Computed values

Compound & Symmetry & System & Theory & Remark & Result & experimental value \\
\hline
Cs2HfCl6 & Fm-3m & - & GGA-PBE & - & theoretical density 3.505 g/cm3; mean distance to the closest neighbouring atom 2.768 Å; lattice parameter a 10.76 Å; Hf-site bond length averaged over the 6 nearest neighbours 2.471 Å & density = 3.9 g/cm³ (single crystal), a = 10.395 Å (K2PtCl6 type) \\
RbNiCl3 & P63/mmc & +1% uniaxial strain along [0001] & PBE+U & - & magnetization M 0.40 μB/atom & - \\
TaNbS5 & Pmm2 & - & GGA-PBE & - & average DOS within approximately ±0.4 eV of the Fermi level 0.350 states/eV per atom & - \\
Y2Sc2AlInN6 & P2/m & - & LDA & doubtful & reciprocal of the direction-averaged inverse hole effective mass 0.648 m_0 & - \\